Simulation summary

Task: estimate the DD-r2SCAN result for substitutional Au on the Hf site in monoclinic hafnium oxide (P21/c) (spin-polarized, total moment 1 μB at charge state -2 and 0 μB at charge state -3) (remark: it has rearranged away from the named sites).
Answer: mass-weighted lattice relaxation ΔQ between the -2 and -3 charge states 13.47 amu^½ Å and ΔR_max between charge states -2 and -3 0.89 angstrom

Q: What does HISS give for H in an interstitial position next to substitutional B on the Si site in β-silicon nitride (P63/m) (overall spin moment 0 μB when the defect charge is 0, 1 μB when it is -1, metastable arrangement when it is -1) (remark: it has rearranged away from the named sites; one charge is never the lowest (negative U))?
A: The mass-weighted lattice relaxation ΔQ between the 0 and -1 charge states is 1.69 amu^½ Å and the ΔR_max between charge states 0 and -1 is 0.82 angstrom.

Q: What does HSE06 give for substitutional Ir on the Si site in alpha-quartz silica (spin-polarized, total moment 2 μB at charge state -3 and 1 μB at charge state -4) (remark: the spin is unsure; an unsure charge correction)?
A: The mass-weighted lattice relaxation ΔQ between the -3 and -4 charge states is 2.41 amu^½ Å and the ΔR_max between charge states -3 and -4 is 0.17 angstrom.

Q: What does r2SCAN give for the In–vacancy pair in diamond cubic silicon (Fd-3m) (spin-polarized, total moment 1 μB at charge state 0 and 2 μB at charge state -1) (remark: it has rearranged away from the named sites; the spin is unsure)?
A: The mass-weighted lattice relaxation ΔQ between the 0 and -1 charge states is 0.42 amu^½ Å and the ΔR_max between charge states 0 and -1 is 0.02 angstrom.